Calculated properties

Formula; Case; Theory; Remark; Energy relative to the wurtzite phase [meV per formula unit]
planar-constrained layered-hexagonal AlN:As (As on 2.08% of anion sites); Al₄₈N₄₇As supercell, cell shape and volume relaxed to zero stress; r²SCAN; not checked against measurements; 259.2
GaN in the NaCl (B1) structure containing 4.17% dysprosium on the metal sites; stress-free, Ga₄₆Dy₂N₄₈ SQS supercell, one configuration; r²SCAN; the same calculation in r2SCAN+rVV10 missed its lab check; 880.7
(Ga, La) co-doped layered hexagonal AlN with 8.33% Ga and 8.33% La on the cation sites, layers held flat; stress-free, Al₄₀Ga₄La₄N₄₈ SQS supercell, one configuration; r²SCAN; not checked against measurements; 309.9
(Mg, W) co-doped layered hexagonal AlN with 6.25% Mg and 2.08% W on the cation sites, layers held flat; stress-free, Al₄₄Mg₃WN₄₈ SQS supercell, one configuration; HSE06 on r²SCAN+rVV10 geometries; not checked against measurements; 170.0
rock salt Al0.75Sc0.25N with Mg on 2.08% of the cation sites and Si on 2.08% of the cation sites; stress-free, one quasi-random Al34Sc12SiMgN48 cell; r²SCAN+rVV10; this method missed its lab check; 162.6
layered hexagonal polymorph of Al₀.₆₇Sc₀.₃₃N (kept unbuckled) containing 4.17% silicon in its cation sublattice and 4.17% carbon in its anion sublattice; stress-free, Al₃₀Sc₁₆Si₂C₂N₄₆ SQS supercell, one configuration; r²SCAN; not checked against measurements; 122.3
(Sr, Ge) co-doped layered hexagonal GaN with 8.33% Sr and 8.33% Ge on the cation sites, layers held flat; stress-free, Ga₄₀Sr₄Ge₄N₄₈ SQS supercell, one configuration; PBEsol; not checked against measurements; 422.2
GaN in the zinc blende structure with calcium occupying 18.8% of the cation sites and compensating vacancies at 6.25% of the nitrogen sites; stress-free, Ga₃₉Ca₉N₄₅ SQS supercell, one configuration; PBEsol; not checked against measurements; 74.2
(Na, Y) co-doped layered hexagonal ZnO with 16.7% Na and 16.7% Y on the cation sites, layers held flat; stress-free, Zn₃₂Na₈Y₈O₄₈ SQS supercell, one configuration; PBEsol; not checked against measurements; 42.7
beryllium and tin co-doped zinc blende GaN, 8.33 at.% Be and 8.33 at.% Sn on the cation sublattice; stress-free, Ga₄₀Be₄Sn₄N₄₈ SQS supercell, one configuration; r²SCAN+rVV10; not checked against measurements; -4.3
zinc blende ZnO doped with Ga on 4.17% of cation sites, charge-compensated by cation vacancies on 2.08% of cation sites; stress-free, Zn₄₅Ga₂O₄₈ SQS supercell, one configuration; r²SCAN+rVV10; not checked against measurements; 18.6
Cd-doped zinc-blende ZnS (8.33% of cations replaced); stress-free, Zn₄₄Cd₄S₄₈ SQS supercell, one configuration; PBEsol; not checked against measurements; -5.2